* α-Al2O3 (R-3c), lanthanum-on-aluminum substitution paired with a carbon-on-aluminum substitution, q = -2, S = 1/2, approximately C1 symmetry: r²SCAN on HSE06 geometries summed spin population Σρ(Al) 0.04 electrons, summed spin population Σρ(C) 0.72 electrons, summed spin population Σρ(La) 0.01 electrons, summed spin population Σρ(O) 0.23 electrons